Fe1 Ga1 Ni1 V1 (I-4m2, No. 119) by r2SCAN meta-GGA → N(E<sub>F</sub>) 0.64 per eV per atom
Ba2 Ni1 Sb2 (C2/m, No. 12) by r2SCAN+rVV10 → ρλ product along the least favorable axis 156 ×10⁻¹⁶ Ω m²
O3 Ta1 Zn1 (P-1, No. 2) by r2SCAN + spin-orbit coupling → VB spin splitting 0.00 meV, coefficient α of the SOC-induced valence-band spin splitting 0.00 eV Å, energy separation of the spin-split conduction bands 0.00 meV, conduction band spin splitting parameter α<sub>c</sub> 0.00 eV Å
Co3 Ni8 (C2/m, No. 12) by r2SCAN meta-GGA → modulus of rigidity 102 GPa, tensile modulus 265 GPa, Poisson's ratio σ 0.30, ρ<sub>calc</sub> 9.23 g/cm3, B 221 GPa, A<sub>U</sub> 1.8
KGeBr3 (P21/m) by r2SCAN+rVV10 shifted to the HSE06 gap → c-axis refractive index at 589 nm 1.96, n<sub>b</sub>(589 nm) 2.04, refractive index n at 589 nm for polarisation normal to (100) 2.11
Au3 Ba2 In1 Zn4 (P-4m2, No. 115) by r2SCAN meta-GGA → optical reflectivity R at 450 nm 59 %, optical reflectivity R at 550 nm 64 %, optical reflectivity R at 633 nm 67 %, optical reflectivity R at 650 nm 66 %
Zr2N (P42/mnm) by r2SCAN meta-GGA → color coordinate L* 72, CIELAB a* (+ red, − green) -1, b* coordinate in CIELAB colour space 2, CIELAB chroma C* 2
Hg1 I2 Sn1 (R3m, No. 160) by r2SCAN+rVV10 → Bader partial charge averaged over Hg sites -0.01 e, Bader partial charge averaged over Sn sites 0.94 e, Bader partial charge averaged over I sites -0.47 e
Ir1 Pd1 Pt2 (P4/mmm, No. 123) by r2SCAN meta-GGA → average interband dielectric loss factor ε″ over the 800–2500 nm band 81
LaRh2SnGe (P4/nmm) by r2SCAN meta-GGA → DOS at the Fermi level (SOC included) 0.58 per eV per atom
C<sub>9</sub>H<sub>4</sub>Ag<sub>2</sub>N<sub>2</sub>O<sub>3</sub> (C2/c, No. 15) by r2SCAN+rVV10 → 4d orbital population per Ag atom (occupied states) 9.8, occupied Ag 4d band center relative to the valence band maximum -2.73 eV, 2p orbital population per C atom (occupied states) 2.7, occupied C 2p band center relative to the valence band maximum -5.09 eV, 2p orbital population per O atom (occupied states) 4.5, occupied O 2p band center relative to the valence band maximum -3.74 eV
V12FeSn3 (Pmmm) by r2SCAN meta-GGA → N(E<sub>F</sub>) 1.02 per eV per atom
Rh5 Ta2 V1 (Pbam, No. 55) by r2SCAN meta-GGA → magnitude of C<sub>Q</sub>(V) 3.86 MHz, position of the highest-frequency peak in the vanadium NQR spectrum 0.818 MHz
TaV2MoO6 (R3) by r2SCAN+U → 2p orbital population per O atom (occupied states) 5.0, occupied O 2p band center relative to the valence band maximum -5.40 eV
Cu6 Ni1 Rh2 (P-1, No. 2) by r2SCAN meta-GGA → average Bader volume per Ni atom 11.3 Å3, average Bader volume per Rh atom 14.9 Å3, average Bader volume per Cu atom 11.1 Å3
Mg1 Y1 Zn17 (R3m, No. 160) by r2SCAN meta-GGA → Drude plasma energy ħΩ_p 4.23 eV, Fermi velocity v<sub>F</sub> (rms) 6.97 ×10⁵ m/s, ρ<sub>0</sub> × λ 20.1 ×10⁻¹⁶ Ω m², lowest Drude plasma frequency 4.12 eV, largest principal plasma frequency 4.29 eV, resistivity scaling figure of merit ρλ for the best axis 19.7 ×10⁻¹⁶ Ω m²